Formula, System, Method, Remark, Result
a bilayer of GaSe-type GaInS2 (S-Ga-In-S from the bottom) on SnS2 in AbC AbbA stacking, "sites lettered from the bottom, anions in capitals, strained to a common lattice", DFT-LDA, not checked against measurements, d_int (distance between the layers' facing atomic planes) 2.817 Å; potential step (top vacuum minus bottom vacuum) -330.1 mV; interlayer shear frequency ωS in the rigid-layer model 20.6 1/cm; rigid-layer compressional mode frequency 30.2 1/cm
bilayer of HfSSe (S-Hf-Se from the bottom) on ZrS2 in AbC AcB stacking, "sites lettered from the bottom, anions in capitals, strained to a common lattice", optB86b-vdW, not checked against measurements; sensitive to the choice of valence shells, d_int (distance between the layers' facing atomic planes) 3.006 Å
a bilayer of SnSSe (Se-Sn-S from the bottom) on SnSSe (S-Sn-Se from the bottom) in AbC AbC stacking, "sites lettered from the bottom, anions in capitals", rev-vdW-DF2, not checked against measurements; sensitive to the choice of valence shells, d_int (distance between the layers' facing atomic planes) 3.008 Å
"two GaSe-type In2SSe layers, Se-In-In-S (from the bottom) on S-In-In-Se (from the bottom), AbbA BccB stacked", "sites lettered from the bottom, anions in capitals", rev-vdW-DF2, not checked against measurements; sensitive to the choice of valence shells, d_int (distance between the layers' facing atomic planes) 3.041 Å